First-principles data

hexagonal Zr₅Pb₃P [P6₃/mcm, no. 193], neutral Zr vacancy (8-fold site), 36-atom cell, chemical potentials of the pure elements | HSE06 (remark: doubtful: it includes the strain energy of another functional's geometry) | defect formation enthalpy ΔHf 2.2 eV
trigonal In₂Ga₄P₃Sb₃ [P3m1, no. 156], neutral In vacancy (next to 3 P and 1 Sb), 48-atom cell, chemical potentials of the pure elements | LDA (remark: doubtful: it includes the strain energy of another functional's geometry) | defect formation enthalpy ΔHf 3.2 eV
RuIr3 [C2/m], neutral Ru vacancy, 32-atom cell, Ir-rich | r2SCAN | defect formation enthalpy ΔHf 1.7 eV
orthorhombic Ta₂NbVN₄ [Pmm2, no. 25], neutral Nb-on-vanadium antisite defect, 32-atom cell, chemical potentials of the pure elements | PET-OMat-S (machine-learned potential) | defect formation enthalpy ΔHf 0.0 eV
orthorhombic La₅Si₃O [Fmmm, no. 69], neutral La vacancy (14-fold site), 36-atom cell, chemical potentials of the pure elements | HSE06 (remark: doubtful: it includes the strain energy of another functional's geometry) | defect formation enthalpy ΔHf 0.9 eV
rhombohedral Al₄PAsSb₂ [R3m, no. 160], neutral Sb-on-P antisite defect, 32-atom cell, chemical potentials of the pure elements | r2SCAN | defect formation enthalpy ΔHf 0.8 eV
cubic Mg₂RuH₆ [Fm3̄m, no. 225], neutral H vacancy, 72-atom cell, chemical potentials of the pure elements | vdW-DF-cx (remark: doubtful: it includes the strain energy of another functional's geometry) | defect formation enthalpy ΔHf 1.5 eV
monoclinic BaSr₂Mn₂Si₄O₁₄ [C2, no. 5], neutral Mn vacancy (4-fold site), 46-atom cell, chemical potentials of the pure elements | HSE06 | defect formation enthalpy ΔHf 8.8 eV